Computed values

PBEsol+DMFT run on 1T-VSe2 in P-3m1 finished: max. long-lived d moment (PM state) = 0.665 μ_B, max. d-shell μ_inst = 1.949 μ_B, QP mass enhancement = 1.661
hybrid DFT (HSE06) run on Ti3W4(0001) surface in R-3m, t_film = 12.7 Å finished: calculated electronic band gap = 0.00 eV
hybrid DFT (HSE06) run on EuRhAl4Si2 in P4/mmm finished: average DOS within approximately ±0.4 eV of the Fermi level = 0.196 states/eV per atom, spin polarisation near the Fermi level = 5.84 %, largest local magnetic moment (spin contribution) = 6.918 μ_B
HISS run on CoRhTe2Br2 in Pm (remark: doubtful: it includes the strain energy of another functional's geometry) finished: ΔH_mix relative to CoTeBr (R3m) and RhTeBr (R3m) = 3.485 meV atom⁻¹
DFT (PBEsol) run on AgInSn in R3m, (11-20) surface, 6.7 Å film (remark: doubtful) finished: average DOS within approximately ±0.2 eV of the Fermi level = 0.381 states/eV per atom
DFT (r2SCAN) run on Sr2Cu6As5(101) surface in I4/mmm, t_film = 12.4 Å (remark: doubtful: the cells may differ in a second way, such as a distortion that only some of them made, so their differences needn't come from the stated change) finished: specific surface energy = 0.76 J m⁻²
hybrid DFT (HSE06) run on Ba5SbP2 in Fmmm, neutral vacancy on the Ba sublattice (4-fold site), 32 atoms per supercell finished: average DOS within approximately ±0.4 eV of the Fermi level = 0.321 states/eV per atom
hybrid DFT (HSE06) run on Ge7Si9 in Cm, neutral vacancy on the Si sublattice (site 7 of 9), Ge-rich case, periodic cell with 48 atoms (remark: doubtful: it includes the strain energy of another functional's geometry) finished: E_f = 4.25 eV